DFT results

As measured, V2O3 (R-3c) has a formation enthalpy of -1218.8 kJ/mol (hexagonal, 298 K). With DFT (LDA), we obtain for corundum-type V₂O₃ (remark: doubtful: it includes the strain energy of another functional's geometry) a formation energy of -2.6 eV/atom. With DFT-PBEsol, we obtain for Ba₄Hf₃TiO₁₂ in Amm2, No. 38 a static dielectric constant of 43. With DFT-HSE06, we obtain for InGdPtGe₂ in I4̄m2, No. 119 a magnetic moment of 1.4 μB/atom. With PBEsol+DMFT, we obtain for Ta₂V₃Re in R3̄m, No. 166 a largest lasting moment of a d shell in the paramagnet of 0.000 μB, a largest instantaneous moment of a d shell of 1.832 μB and a mass enhancement of the quasiparticles of 1.145. Calculations on BaBe₂Sb₂ in I4/mmm, No. 139 with MACE-MPA-0 (machine-learned potential) yield a lowest optical phonon at the zone centre (negative if imaginary) of 43.20 cm⁻¹. Calculations on GaAl6Sb3As4 in C2/m with DFT-r2SCAN yield an elastic Debye temperature of 305.8 K. Calculations on SnGeMo2O8 in Imm2 with DFT-PBEsol (remark: not the ground state) yield a density of states within about 0.4 eV of the Fermi level of 0.306 states/eV per atom, a spin polarisation near the Fermi level of 18.66 %, a shear modulus (Hill average) of 100.3 GPa, a Young's modulus (Hill average) of 261.6 GPa, a highest zone-centre vibration of the computed cell of 718.0 cm⁻¹ and a largest spin moment on one atom of 1.159 μB. With DFT-PBEsol, we obtain for Ba2SrCa in F-43m a density of states within about 0.2 eV of the Fermi level of 1.558 states/eV per atom, a shear modulus (Hill average) of 6.82 GPa, a Young's modulus (Hill average) of 17.05 GPa, an elastic constant C11 of 14.62 GPa, an elastic constant C12 of 9.74 GPa and an elastic constant C44 of 13.14 GPa. With DFT-r2SCAN, we obtain for MgCdZn₂O₄ in P4̄2m, No. 111 a lowest optical phonon at the zone centre (negative if imaginary) of 105.2 cm⁻¹, a mean lattice thermal conductivity at 300 K of 15.93 W/(m K), a lattice thermal conductivity across the c axis at 300 K of 16.46 W/(m K), a lattice thermal conductivity along the c axis at 300 K of 14.88 W/(m K) and a mean lattice thermal conductivity at 300 K with a single isotope of each element of 16.88 W/(m K). Experiment gives ScVO4 (I41/amd) a density of 3600 kg/m³, or 3.6 g/cm³. With DFT-r2SCAN, we obtain for scheelite-type ScVO₄ in I4₁/a, No. 88 a lattice constant a of 4.865 Å, a lattice constant c of 10.63 Å, a density of 4.221 g/cm³ and a mean distance to the nearest neighbour of 1.809 Å. With DFT (LDA), we obtain for CaPbTe₂ in P4/mmm, No. 123 an electron effective mass of 0.12 m_e. Calculations on Ba₂AgCuSb₂ in P6̄m2, No. 187 with DFT-HSE06 yield a volume of 31 Å³/atom. Calculations on LiNbO3-type ZnSnO₃ with DFT-r2SCAN yield a lowest optical phonon at the zone centre (negative if imaginary) of 109.8 cm⁻¹, a mean lattice thermal conductivity at 300 K of 8.262 W/(m K), a lattice thermal conductivity across the c axis at 300 K of 7.924 W/(m K), a lattice thermal conductivity along the c axis at 300 K of 8.937 W/(m K) and a mean lattice thermal conductivity at 300 K with a single isotope of each element of 8.372 W/(m K). With SCAN+rVV10, we obtain for YHBrI in P63mc (at 1 GPa) a calculated band gap of 3.5 eV. Calculations on F in Fmmm (at 2 GPa) with HSE06+D3 (remark: doubtful: two programs disagree under rVV10) yield a calculated band gap of 5.6 eV. Calculations on ScCuSe2 in P-421m with DFT-r2SCAN yield a lowest optical phonon at the zone centre (negative if imaginary) of 74.11 cm⁻¹. With DFT-PBEsol, we obtain for InGaAl₃N₅ in R3m, No. 160 a formation energy of -0.9 eV/atom. With DFT-r2SCAN, we obtain for NaIn₂GaI₄ in P2/m, No. 10 (+0.75% uniaxial strain along [001]) an energy relative to the unstrained cell of 0.094 meV/atom and a uniaxial stress, positive in tension of 0.105 GPa. With DFT-r2SCAN, we obtain for Zr₄GaSi in I422, No. 97 a resistivity at 300 K of 30 μΩ cm. Calculations on CaZnCdGaAl in C2 with r2SCAN+D3(BJ)-ATM yield a density of states within about 0.4 eV of the Fermi level of 0.309 states/eV per atom. Calculations on KAgZn₃S₂O₂ in Cm, No. 8 with DFT-HSE06 yield a calculated band gap of 2.1 eV. With SevenNet-l3i5 (machine-learned potential), we obtain for Fe₂Pd₃Zn in P4/mmm, No. 123 an elastic constant C44 of 65.42 GPa, a Poisson's ratio (Hill average) of 0.394, a longitudinal speed of sound in a polycrystal of 5.677 km/s, a transverse speed of sound in a polycrystal of 2.376 km/s and an elastic Debye temperature of 331.0 K. With HISS, we obtain for Ca3La3As2PS3 in Cm a longitudinal speed of sound in a polycrystal of 5.227 km/s, a transverse speed of sound in a polycrystal of 3.086 km/s and an elastic Debye temperature of 341.3 K. With DFT-HSE06, we obtain for Ba₂Ag₂SeTeF₂ in P4mm, No. 99 (+3% biaxial strain in the (100) plane) a volume of 25 Å³/atom.